Simulation summary

Task: estimate the HISS result for a (001)-oriented surface of thallium zinc fluoride Tl2ZnF4 [I4/mmm] (13.8 Å thick layer).
Answer: calculated band gap Eg 5.51 eV

Q: What does DFT (r2SCAN) give for Ag4PdSn [C2]?
A: The mass per unit volume is 10.30 g/cm³, the average distance from each atom to its closest neighbor is 2.817 Å, the cell parameter a is 8.874 Å, the unit cell dimension b is 5.072 Å, the c-axis lattice parameter is 5.426 Å and the β (conventional cell) is 119.9 °.